crystal	symmetry	case	method	remark	S (900 K, doping 1e+18 cm⁻³) [uV/K]	S (900 K, doping 1e+19 cm⁻³) [uV/K]	S (900 K, doping 1e+20 cm⁻³) [uV/K]	S (900 K, doping 1e+21 cm⁻³) [uV/K]
cubic ZrZn	Pm-3m	free holes	r2SCAN with spin–orbit coupling	The undoped crystal's own electrons and holes change the coefficient by 10 μV/K or more up to 10²¹ per cm³ at 300 K, up to 10²¹ at 600 K and up to 10²¹ at 900 K, and the second set's often at heavier doping and lower temperature too. Those values hang on the overlap, and on giving electrons and holes the same relaxation time. HSE06 gives these bands no gap	5	5	10	44